According to G0W0 from r2SCAN, corundum-type Ga2O3 (start: r²SCAN, carriers: electrons) has an electron mass by G0W0, in the lightest direction of 0.25 mₑ, an electron mass by G0W0, in the heaviest direction of 0.26 mₑ, an assured density-of-states mass of the electrons by G0W0 of 0.25 mₑ, a complexity factor of the electrons by G0W0 of 1 and an assured complexity factor of the electrons by G0W0 of 1.